Computed values

trimolybdenum silicide [Pm-3n, no. 223], interstitial P (P_{i}), another low-energy site, P with 1 Si and 5 Mo neighbors, 1.42 Å from the nearest ideal Si lattice position by r2SCAN meta-GGA → lowest of the three local vibrational mode energies of P (host atoms fixed) 35 meV, P vibrational energy ħω (middle of three modes, frozen host lattice) 51 meV, ħω_max of the three P modes (fixed host) 68 meV
Ru2Al3 [I4/mmm], P trapped at a vacancy of Ru, P next to 4 Ru and 5 Al, one Al atom moved from its own site to a site of Ru by r2SCAN meta-GGA → lowest of the three local vibrational mode energies of P (host atoms fixed) 40 meV, P vibrational energy ħω (middle of three modes, frozen host lattice) 40 meV, ħω_max of the three P modes (fixed host) 41 meV
Pt [Fm-3m], P trapped at a vacancy, P next to 8 Pt by r2SCAN meta-GGA (remark: run without spin, though r2SCAN would give the crystal moments) → lowest of the three local vibrational mode energies of P (host atoms fixed) 23 meV, P vibrational energy ħω (middle of three modes, frozen host lattice) 23 meV, ħω_max of the three P modes (fixed host) 29 meV